Computed values

1. ZnCu3O4 (Pmm2, no. 25): PBEsol+SOC net magnetic moment μ 0.00 Bohr magnetons per atom
2. Y2FeZnO6 (R-3), on the lattice of La2FeZnO6: DFT (LDA) net magnetic moment μ 0.20 Bohr magnetons per atom